Simulation summary

Crystal  Case  Functional  Remark  Absolute IR intensity A per cell (E-field perpendicular to the surface) [km/mol]
clean Si(001)-(2×1) surface  band of the torsion of SiH2 bonded to Si (mixed with the rock of SiH2 bonded to Ge and Si; Ge-Si stretch of SiH2 bonded to Ge and Si; the higher in wavenumber of 2 such; one mode per cell) at the reacting site after the step Si2H6(g) → Si2H5* + H* (at the two atoms of one dimer (bare Si and bare Ge)), 2.4 nm² cell  DFT-PBEsol  not checked against measurements; the product may have lower forms  0.2
amorphous SiO2 with a surface OH density of 4.1 nm⁻²  band of the torsion of OH bonded to Si (mixed with the symmetric N-C stretch of CH3 bonded to N; the higher in wavenumber of 2 such; one mode per cell) at the reacting site after the step O-H* + SiMe2(NMe2)2 → O-SiMe(NMe2)2* + CH4, 1.5 nm² cell  rev-vdW-DF2  not checked against measurements; one small patch, and a learned potential made the glass; the product may have lower forms  0.0